Computed values

Al surface vacancy on Al/Li-terminated L1_2-Al3Li(111), as-cleaved surface cell kept, top atoms shifted to the lowest minimum found by r2SCAN + transition-state theory with r2SCAN vibrations (remark: this method missed its lab check on pure metals' adatoms; its lowest form is Al vacancy plus Li on Al's site plus Al on Li's site; a lower form of the defect may exist; this form of the face wouldn't be stable in equilibrium) -> base-10 logarithm of the defect diffusion coefficient (cm²/s) parallel to [10-1] at 300 °C -8.1, log10 of the surface mass-transport diffusivity δD (cm³/s) at 100 °C along [10-1], stoichiometric crystal -22.3, log10 of the surface mass-transport diffusivity δD (cm³/s) at 300 °C along [10-1], stoichiometric crystal -18.2, log10 of the surface mass-transport diffusivity δD (cm³/s) at 400 °C along [10-1], stoichiometric crystal -17.1
the Lu adatom on Lu-terminated CrB-type LuSi(010), ideal cut, lowest-energy termination by PBEsol + transition-state theory with r2SCAN vibrations (remark: the same calculation in r2SCAN missed its lab check on pure metals' adatoms; uses lower magnetic states in which it wasn't relaxed; this ideal face wouldn't be stable in equilibrium) -> base-10 logarithm of the defect diffusion coefficient (cm²/s) parallel to [001] at 300 °C -6.8, log10 of the surface mass-transport diffusivity δD (cm³/s) at 100 °C along [001], stoichiometric crystal -49.8, log10 of the surface mass-transport diffusivity δD (cm³/s) at 300 °C along [001], stoichiometric crystal -35.6, log10 of the surface mass-transport diffusivity δD (cm³/s) at 400 °C along [001], stoichiometric crystal -31.7
Ni vacancy on Al-terminated D513 Ni2Al3(10-10), without reconstruction, thermodynamically most stable termination by r2SCAN + transition-state theory with r2SCAN vibrations (remark: this method missed its lab check on pure metals' adatoms; its lowest form is Al vacancy plus Al on Ni's site; a lower path may exist) -> base-10 logarithm of the defect diffusion coefficient (cm²/s) parallel to [010] at 300 °C -21.2, log10 of the surface mass-transport diffusivity δD (cm³/s) at 100 °C along [010], stoichiometric crystal -43.6, log10 of the surface mass-transport diffusivity δD (cm³/s) at 300 °C along [010], stoichiometric crystal -31.2, log10 of the surface mass-transport diffusivity δD (cm³/s) at 400 °C along [010], stoichiometric crystal -27.7
the Si vacancy on Ni/Si-terminated δ-Ni2Si(101), ideal cut, lowest-energy termination by RPBE + transition-state theory with r2SCAN vibrations (remark: the same calculation in r2SCAN missed its lab check on pure metals' adatoms) -> base-10 logarithm of the defect diffusion coefficient (cm²/s) parallel to [010] at 300 °C -14.2, log10 of the surface mass-transport diffusivity δD (cm³/s) at 100 °C along [010], stoichiometric crystal -38.2, log10 of the surface mass-transport diffusivity δD (cm³/s) at 300 °C along [010], stoichiometric crystal -28.1, log10 of the surface mass-transport diffusivity δD (cm³/s) at 400 °C along [010], stoichiometric crystal -25.3
Al3Ni in Pnma, no. 62, nickel interstitial by r2SCAN + transition-state theory with r2SCAN vibrations (remark: this method missed its lab check on diffusion in compounds) -> log10(D_defect,b / cm² s⁻¹) at 300 °C -9.5
CaSi (calcium monosilicide) in Cmcm, no. 63, Ca_Si–V_Si defect complex by r2SCAN + transition-state theory with r2SCAN vibrations (remark: this method missed its lab check on diffusion in compounds; a lower path may exist; uses lower magnetic states in which it wasn't relaxed) -> log10(D_defect,b / cm² s⁻¹) at 300 °C -24.9
Al2Lu in Fd-3m, no. 227, V_AlV_Lu by RPBE + transition-state theory with r2SCAN vibrations (remark: the same calculation in r2SCAN missed its lab check on diffusion in compounds) -> log₁₀ of the defect's own diffusivity (cm²/s, not multiplied by defect concentration) at 300 °C -8.6
copper adatom on the aluminum/copper-terminated (20-1) face of CuAl (C2/m), lowest-energy (1×1) reconstruction found, cell with β = 125° by PBEsol + transition-state theory with r2SCAN vibrations (remark: the same calculation in r2SCAN missed its lab check on pure metals' adatoms; this form of the face wouldn't be stable in equilibrium) -> base-10 logarithm of the defect diffusion coefficient (cm²/s) parallel to [0-10] at 300 °C -8.0, log10 of the surface mass-transport diffusivity δD (cm³/s) at 100 °C along [0-10], stoichiometric crystal -27.8, log10 of the surface mass-transport diffusivity δD (cm³/s) at 300 °C along [0-10], stoichiometric crystal -21.7, log10 of the surface mass-transport diffusivity δD (cm³/s) at 400 °C along [0-10], stoichiometric crystal -20.0
Lu adatom on (111)-oriented L12 Al3Lu with a mixed Al/Lu outermost layer, bulk-truncated surface by r2SCAN + transition-state theory with r2SCAN vibrations (remark: this method missed its lab check on pure metals' adatoms; this ideal face wouldn't be stable in equilibrium) -> decimal logarithm of the defect diffusivity in cm²/s at 300 °C -6.6, log10 of the mass-transfer surface diffusivity δs·Ds in cm^3/s at 100 °C, stoichiometric composition -36.3, log10 of the mass-transfer surface diffusivity δs·Ds in cm^3/s at 300 °C, stoichiometric composition -27.0, log10 of the mass-transfer surface diffusivity δs·Ds in cm^3/s at 400 °C, stoichiometric composition -24.4
Al vacancy on the Al termination of I4/mmm-phase Al4Ca(112), without reconstruction, thermodynamically most stable termination by PBEsol + transition-state theory with r2SCAN vibrations (remark: the same calculation in r2SCAN missed its lab check on pure metals' adatoms) -> base-10 logarithm of the defect diffusion coefficient (cm²/s) parallel to [-110] at 300 °C -6.9, log10 of the surface mass-transport diffusivity δD (cm³/s) at 100 °C along [-110], stoichiometric crystal -28.0, log10 of the surface mass-transport diffusivity δD (cm³/s) at 300 °C along [-110], stoichiometric crystal -20.8, log10 of the surface mass-transport diffusivity δD (cm³/s) at 400 °C along [-110], stoichiometric crystal -18.8
Pt2Al3 in P-3m1, no. 164, Pt_Al–V_Al defect complex by RPBE + transition-state theory with r2SCAN vibrations (remark: the same calculation in r2SCAN missed its lab check on diffusion in compounds; its lowest form is 2 × Al vacancy plus Pt interstitial) -> log10 D_defect (cm²/s) at 300 °C, in-plane (⊥ c) -10.5
the Si adatom on Si/Zr-terminated CrB-type ZrSi(111), ideal cut, lowest-energy termination by PBEsol + transition-state theory with r2SCAN vibrations (remark: the same calculation in r2SCAN missed its lab check on pure metals' adatoms; the path runs obliquely to this direction) -> log₁₀(D⊥ / cm² s⁻¹) of the defect at 300 °C, perpendicular to [1-10] -9.1, log10(δD_s / cm³ s⁻¹) at 100 °C across [1-10], stoichiometric crystal -25.5, log10(δD_s / cm³ s⁻¹) at 300 °C across [1-10], stoichiometric crystal -19.9, log10(δD_s / cm³ s⁻¹) at 400 °C across [1-10], stoichiometric crystal -18.4